Computed values

bare TiN(100), N atom (bonded to 2 C, and to Ti of the surface) of intact adsorbed imidazole, coverage 0.86 per nm²; r2SCAN ΔSCF on r2SCAN+rVV10 geometries (remark: its lab check passed, but had no case like this); N 1s initial-state shift vs. the substrate line 1.99 eV